Calculated properties

TiW2CN2 (space group #156), under an applied pressure of 2 GPa by r²SCAN → electronic DOS in a window of about ±0.4 eV centered on the Fermi energy 0.474 states/eV per atom
L21 LuCu2In by PBE+D3(BJ) → electronic DOS in a window of about ±0.2 eV centered on the Fermi energy 0.329 states/eV per atom, avg. Fermi velocity v_F 7.237 10⁵ m/s